{"compound": "monoclinic ordered BaAgCuSe0.5S1.5", "space_group": "Cm, No. 8", "method": "PBEsol", "mean electronic dielectric constant ε∞": 8.458, "isotropically averaged refractive index n(λ → ∞)": 2.908}
{"compound": "orthorhombic Mg2CdSe2Te", "space_group": "Cmc21, No. 36", "method": "HLE16", "mean electronic dielectric constant ε∞": 4.370, "isotropically averaged refractive index n(λ → ∞)": 2.090}
{"compound": "La5Lu3Si8O28", "space_group": "P1", "method": "PBEsol", "mean electronic dielectric constant ε∞": 3.618, "isotropically averaged refractive index n(λ → ∞)": 1.902}
{"compound": "orthorhombic ordered Sr0.5Ca0.5Se0.5S1.5", "space_group": "Aem2, No. 39", "method": "PBEsol", "remark": "doubtful", "mean electronic dielectric constant ε∞": 6.573, "isotropically averaged refractive index n(λ → ∞)": 2.564}
{"compound": "tetragonal Y2VAsO8", "space_group": "I-4m2, No. 119", "method": "PBEsol", "mean electronic dielectric constant ε∞": 3.970, "isotropically averaged refractive index n(λ → ∞)": 1.992, "extraordinary minus ordinary refractive index": 0.182}
{"compound": "triclinic SbAs3N4O4", "space_group": "P1, No. 1", "method": "PBEsol", "mean electronic dielectric constant ε∞": 4.233, "isotropically averaged refractive index n(λ → ∞)": 2.057}
{"compound": "monoclinic ordered In0.5Ga0.5S0.75Se0.25", "space_group": "Cm, No. 8", "method": "EV93", "mean electronic dielectric constant ε∞": 5.872, "isotropically averaged refractive index n(λ → ∞)": 2.423}
{"compound": "K2TlPO4", "space_group": "I-42m", "method": "PBEsol", "mean electronic dielectric constant ε∞": 3.348, "isotropically averaged refractive index n(λ → ∞)": 1.830, "extraordinary minus ordinary refractive index": 0.114}